First-principles data

| crystal | space group | method | result |
|---|---|---|---|
| FPSrZn | P4/nmm, #129 | HSE06@PBE | computed band-gap energy 1.66 eV |
| InNaO₂ | P6₃/mmc, #194 | PBE | mean atomic volume 16.1 Å3/atom |